Simulation summary

amorphous Al2O3 on β-Ga2O3(-201), Ga atom (bonded to 5 O at 1.90 to 2.08 Å; 2.1 Å from the defect's centre; 7.0 Å into the β-Ga2O3 from the other interface) at an O vacancy (charge 0; 6.0 Å into the β-Ga2O3 from the interface) in a stack / HSE (remark: one small model of the interface; the glass has partly ordered) / gallium partial atomic charge (IAO scheme, ground state) 1.06 e